HgZnSeTe (R3m)
functional: PET-MAD-S 1.6 (machine-learned potential)
G_Hill: 17.27 GPa
Young's modulus (Voigt–Reuss–Hill average): 46.00 GPa
elastic modulus C11: 66.89 GPa
elastic modulus C12: 30.07 GPa
elastic modulus C13: 32.86 GPa
elastic modulus C33: 88.70 GPa

Fe4Ni (I4/mmm)
functional: PET-OMat-S (machine-learned potential)
G_Hill: 55.18 GPa
Young's modulus (Voigt–Reuss–Hill average): 146.7 GPa
elastic modulus C11: 172.1 GPa
elastic modulus C12: 138.6 GPa
elastic modulus C13: 119.6 GPa
elastic modulus C33: 187.4 GPa

TiTaCSi (R3m)
functional: SevenNet-0 (machine-learned potential)
G_Hill: 70.72 GPa
Young's modulus (Voigt–Reuss–Hill average): 188.1 GPa
elastic modulus C11: 269.7 GPa
elastic modulus C12: 116.0 GPa
elastic modulus C13: 154.1 GPa
elastic modulus C33: 278.5 GPa

ordered Ta0.25Nb0.75P (Cmmm)
functional: PET-OMat-S (machine-learned potential)
G_Hill: 75.05 GPa
Young's modulus (Voigt–Reuss–Hill average): 197.6 GPa